Simulation summary

Pb4S3Se in P-1, neutral Pb vacancy (next to 4 S and 2 Se), 32-atom cell, from the pure elements by r²SCAN+rVV10 (remark: doubtful) -> formation enthalpy 2.4 eV
Cr8Sn in I4/mmm by PET-OMat-S (machine-learned potential) -> cell volume per atom 13 Å³/atom
TaPd in No. 129, (110) face, 11.6 Å thick layer by r2SCAN -> E_surf 2.3 J/m2
Sc12TiIn3 in No. 123, Ti_Sc× (site 3 of 5), 32-atom simulation cell by r²SCAN+rVV10 -> N(E) within ~0.4 eV of E_F 1.358 states/eV per atom
Ga2SSe2 in No. 109, Ga_i×, 50-atom cell, μ_i = μ_i(pure element) by mBEEF (remark: doubtful: it includes the strain energy of another functional's geometry) -> formation enthalpy 2.1 eV
Ni2CuAgInSn in No. 38 by SG4 (remark: doubtful: it includes the strain energy of another functional's geometry) -> formation energy referenced to the Amm2 phases of Ni2CuAgIn2 and Ni2CuAgSn2 -20.02 meV atom⁻¹
Y2IrIn in P4/mmm, (110) surface, 12.1 Å film by r²SCAN+SOC (remark: doubtful) -> N(E) within ~0.2 eV of E_F 0.561 states/eV per atom
AuNiSb in No. 216, (110) face, 8.5 Å thick layer by r²SCAN+rVV10 -> N(E) within ~0.2 eV of E_F 0.527 states/eV per atom
CaZn2Al2 in P4/nmm by PBEsol -> K_0 65 GPa
I in No. 13, Va_I× (site 2 of 2), 32-atom cell, μ_i = μ_i(pure element) by rVV10 -> formation enthalpy 1.2 eV
Sc2TaNbO8 in No. 82 by PBEsol -> heat of formation -3.2 eV per atom
CrZrTaC3 in No. 44, (010) face, 8.9 Å thick layer by HSE06 -> net magnetic moment μ 0.4 μB/atom
InGa4AlSb6 in No. 8, (010) face, 6.5 Å thick layer by PET-MAD-S 1.6 (machine-learned potential) -> E_surf 0.5 J/m2
Ca4FeO5 in No. 87, (100) face, 3.7 Å thick layer by HSE06 -> maximum local spin moment 3.546 μB
SrAgAuSiTe3Se in P1 by PET-OMat-S (machine-learned potential) -> cell volume per atom 31 Å³/atom
ScZrRuCo in No. 216, (110) face, 6.7 Å thick layer by HSE06 (remark: doubtful: it includes the strain energy of another functional's geometry) -> E_surf 2.3 J/m2
Au2ZnSiSe4 in No. 31 by PBEsol (remark: doubtful) -> directional harmonic mean hole mass ⟨1/m_h*⟩⁻¹ 0.600 m0
MnCoSn4, (100) film, roughly 10 Å in thickness, outermost Sn sites occupied by Al by HSE06 -> net magnetic moment μ 0.8 μB/atom
BaPdSiGe2 in No. 107, (100) face, 9.0 Å thick layer by r²SCAN+SOC -> work function Φ 3.6 eV
Sr2HgAsSb in No. 36, (110) face, 8.8 Å thick layer by BLYP+D3 (remark: doubtful: it includes the strain energy of another functional's geometry) -> E_surf 1.0 J/m2
CaMoO4 in No. 141, (110) face, 7.8 Å thick layer by r²SCAN+rVV10 -> CBM depth below vacuum 3.9 eV
Mg2Nb2O7 in No. 2 by HSE06 -> theoretical width of the largest electronic gap close to E_F 5.115 eV, theoretical E_LUMO − E_HOMO 5.115 eV
Mg3Ir2RhGa3 in P-62m, (10-10) surface, 12.6 Å film by r2SCAN -> average nearest-neighbor distance 2.580 Å, film thickness measured between the outermost atomic centers 11.19 Å, minimum nearest-neighbour distance 2.471 Å
Zr6MoAg in C2/m by r2SCAN -> lattice parameter along the a axis 6.668 Å, unit cell dimension b 6.667 Å, unit-cell parameter c 8.313 Å, crystallographic density D_x 7.368 g/cm^3, average nearest-neighbor distance 2.958 Å, angle between the a and c axes of the conventional cell 113.6 degrees